{"formula": "Cu4ZnSn", "sg": "F-43m", "case": "Cd incorporated on the Sn sublattice (Cd_Sn), 1 in 4", "xc": "GGA-PBEsol", "density of states within about 0.4 eV of the Fermi energy [states/eV per atom]": 0.353}
{"formula": "PdNi2", "sg": "Immm", "xc": "GGA-PBEsol", "density of states within about 0.4 eV of the Fermi energy [states/eV per atom]": 1.484, "spin polarization ratio near the Fermi energy [%]": -63.18, "G_Hill [GPa]": 82.88, "Young's modulus (Voigt–Reuss–Hill average) [GPa]": 220.2, "largest on-site spin moment [μB]": 0.724, "polycrystalline Poisson's ratio ν (Hill average)": 0.328}
{"formula": "YAu5", "sg": "F-43m", "case": "Ni incorporated on the Au sublattice (Ni_Au) (6-fold site), 20% Ni", "xc": "DFT-LDA", "density of states within about 0.4 eV of the Fermi energy [states/eV per atom]": 0.499}
{"formula": "PtTe2", "sg": "C2/m", "case": "Ga substituting for Pt, 1 in 12", "xc": "HSE06+D3(BJ)", "density of states within about 0.4 eV of the Fermi energy [states/eV per atom]": 0.171}
{"formula": "La2RhAl4Ge2", "sg": "C2/m", "xc": "r²SCAN+SOC", "density of states within about 0.4 eV of the Fermi energy [states/eV per atom]": 0.401}
{"formula": "Ca2PtPd3Al4", "sg": "P-4m2", "xc": "GGA-PBEsol", "density of states within about 0.4 eV of the Fermi energy [states/eV per atom]": 0.498}
{"formula": "Sc3GeN2", "sg": "P6_3/mmc", "xc": "r²SCAN+SOC", "density of states within about 0.4 eV of the Fermi energy [states/eV per atom]": 0.218}
{"formula": "TaNbWAl9", "sg": "Fmm2", "case": "neutral antisite W on the Al sublattice (W_Al) (next to 8 Al, 2 Nb and 2 Ta), 36-atom cell", "xc": "r²SCAN+SOC", "density of states within about 0.4 eV of the Fermi energy [states/eV per atom]": 0.334}